DFT results

compound, symmetry, theory, formation energy [eV per atom]
ZnMn2S4, Fd-3m, PET-OMat-S (machine-learned potential), -0.63